According to r²SCAN, Cd3SnSi2O8 (C2/m) (remark: doubtful) has a hole mass (harmonic mean over directions) of 4.914 m_e.